Computed values

With DFT (PBEsol), we obtain for wz-GaN with a cation-site Sc concentration of 8.33% ((0001) layer, -1% biaxial strain, one quasi-random Ga<sub>44</sub>Sc<sub>4</sub>N<sub>48</sub> structure, lowest polarization-inversion path found with no constraint on the path, 48 formula units) (remark: not checked against measurements) a ΔE<sub>sw</sub> (switching barrier) of 106.6 meV per formula unit.

With RPBE//rev-vdW-DF2, we obtain for SiCl<sub>3</sub>I on Si-terminated C54 TiSi<sub>2</sub>(111) with 8.8 preadsorbed Si atoms per nm² (periodic surface cell of 1.36 square nanometres) (remark: the same calculation in rev-vdW-DF2 missed its lab check on clean surfaces) a surface binding energy of the adsorbate, E<sub>b</sub> (negative if bound) of 0.28 eV and an E<sub>ads</sub> − E<sub>ads</sub>(clean surface), positive if weaker of 0.03 eV.

Calculations on a self-standing TiO<sub>2</sub>(100) film of 6 cationic layers derived from the bulk brookite structure (indices referred to a 9.2 × 5.4 × 5.1 Å cell, 1 × (2 N substituting for 3 O) per 28 Å² surface cell on each side) with PBEsol on r2SCAN+rVV10 geometries (remark: not checked against measurements; these methods wrongly put other TiO2 phases below rutile) yield an energy relative to the bulk rutile (P42/mnm) phase and free NH3 and H2O at 0 K of 953.1 meV per cation and a total energy of the uncleaved crystal relative to that of bulk rutile (space group P42/mnm) of -41.9 meV per cation.

Calculations on MoI<sub>4</sub> + SiH<sub>2</sub>Cl<sub>2</sub> → MoClI<sub>3</sub> + SiH<sub>2</sub>ClI (gas-phase ligand exchange) with PW6B95-D3(BJ)//ωB97X-D3(BJ) (remark: not checked against measurements) yield an activation enthalpy ΔH‡ at 298 K for the triplet pathway from isolated reactants of 72.7 kJ/mol.

Calculations on a Mo-on-Ta substitution in anosovite-type Ta<sub>3</sub>N<sub>5</sub> (site 8f (6 × N, mean bond length 2.09 Å)) with HSE06 hybrid DFT yield a minimum Mo–N interatomic distance in charge state +1 of 1.78 Å, an off-center distance of the Mo dopant, charge state +1 of 0.13 Å, a minimum Mo–N interatomic distance in charge state 0 of 1.78 Å, an off-center distance of the Mo dopant, charge state 0 of 0.11 Å, a minimum Mo–N interatomic distance in charge state -1 of 2.00 Å and an off-center distance of the Mo dopant, charge state -1 of 0.07 Å.

With r2SCAN+rVV10, we obtain for a rearranged form of amorphous HfO2 with F, after replacing 5.0 O per nm² by 2 F each (1.20 nm² cell) (remark: a rebuilt layer, which a real surface needn't reach; one patch of a glass that a learned potential made) an initial-state mean Bader charge of the surface hafnium atoms that go on to bond 1 added F of 2.72 e, a mean net atomic charge (Bader) after modification, surface Hf with 1 added F neighbours of 2.76 e, a ⟨d⟩ before modification (intact back bonds to F and O, surface Hf receiving 1 added F) of 2.153 Å and a bond distance averaged over the intact back bonds from surface Hf carrying 1 added F to its F and O neighbors, after modification of 2.138 Å.

With r2SCAN with semicore states, we obtain for an O atom (bonded to 2 In and 2 Ga at 1.86 to 2.41 Å) in amorphous 1:2:1 indium-gallium-zinc oxide (defect-free, melt-quenched sample 2) (remark: such values missed their lab check; a learned potential made the glass) a ¹⁷O quadrupole coupling constant (C_Q) of -1.57 MHz.

With r2SCAN meta-GGA, we obtain for an O vacancy near the interface of amorphous Al2O3 on amorphous InGaZnO4 (2.4 Å into the amorphous InGaZnO4 from interface 1) (remark: one site in one model; shallow levels aren't counted; a nearby site is lower; a lower state of another sort isn't counted; a lower structure may be missing) a stable charge state q for any E<sub>F</sub> in the a-InGaZnO<sub>4</sub> gap of 2 e.

With r2SCAN+rVV10, we obtain for TiCl<sub>4</sub> on clean Nb(110) (non-dissociative adsorption, θ = 0.81 nm⁻²) a closest bonding distance of adsorbate Ti to surface Nb of 2.60 Å, a closest bonding distance of adsorbate Cl to surface Nb of 2.67 Å and a largest Ti-Cl bond length change, adsorbed minus free molecule of 0.302 Å.

With scalar-relativistic CCSD(T), we obtain for an isolated pair of neutral Ge and Cd atoms (lowest electronic state found, head-on collision, by centre-of-mass energy) (remark: not checked against measurements) a classical turning point at 3 eV of 1.874 Å, a classical turning point at 10 eV of 1.635 Å, a classical turning point at 30 eV of 1.386 Å, a classical turning point at 100 eV of 1.119 Å and a classical turning point at 300 eV of 0.886 Å.

Calculations on an O atom (in OH; bonded to H, and to Si of the surface; accepting an H bond from O) of reacted H2O2 (split into 2 × OH (on Si)) on Si(100)-(2×1) with one OH and one H coadsorbed on each dimer in a non-alternating arrangement along the row (surface coverage 0.85 nm⁻²) with r2SCAN ΔSCF on r2SCAN+rVV10 geometries (remark: other products may be lower) yield an O 1s BE (vs. E<sub>vac</sub> of the adsorbate-free surface, one-point calibration to experiment) of 537.26 eV.

With HISS, we obtain for a Re-on-Si substitution in alpha-quartz SiO<sub>2</sub> (overall spin moment 4 μB when the defect charge is -1, 3 μB when it is -2, metastable arrangement when it is -2) (remark: the spin is unsure) a mass-weighted structural difference ΔQ = (Σ m<sub>i</sub> ΔR_i²)^½ between charge states -1 and -2 of 10.62 amu^½ Å and a largest atom displacement on changing charge state, -1/-2 of 0.83 Å.

Calculations on LiLuSn in P6<sub>3</sub>mc (r2SCAN-optimized geometry) with HSE06 + Boltzmann transport with a constant mean free path (remark: not checked against measurements; this method found a gap on its coarse mesh, which may be false) yield a transverse Lorentz-force magnetoresistance Δρ/ρ (mean over three axes, B × MFP = 100 T nm) of 13 %, a transverse Lorentz-force magnetoresistance Δρ/ρ (mean over three axes, B × MFP = 1000 T nm) of 290 %, an orbital Δρ/ρ (B ∥ I, three-axis average, Bℓ = 100 T nm) of 5.7 % and an orbital Δρ/ρ (B ∥ I, three-axis average, Bℓ = 1000 T nm) of 56 %.

Calculations on ZnCl on Cu(111) with rev-vdW-DF2 yield an adsorbate net charge from Bader charge analysis of 0.02 e, a Δφ on adsorption at 0.9 nm² per adsorbate of 0.93 eV and a maximum harmonic vibrational wavenumber of the adsorbate of 402 cm-1.

With r2SCAN+rVV10//rev-vdW-DF2, we obtain for an adlayer of CHC on N/Ti-terminated TiN(100) (1.07 nm² cell) (remark: not checked against measurements; at best metastable in rev-vdW-DF2; a forced packing, past saturation) an E<sub>f</sub> per adsorbate at 11.2 nm⁻² (average, referenced to CH<sub>4</sub>(g) and H<sub>2</sub>(g)) of 5.22 eV.

Calculations on a complex of an Al-on-Ga substitution and interstitial O in monoclinic Ga<sub>2</sub>O<sub>3</sub> (q = -1, S = 1/2, 6-fold coordinated Ga site with a mean O–Ga distance of 2.00 Å, approximate C1 symmetry) with r2SCAN on HSE06 geometries (remark: this charge is never the stable one) yield a total spin population on the Al atoms of 0.00 electrons, a total spin population on the Ga atoms of -0.03 electrons and a total spin population on the O atoms of 1.03 electrons.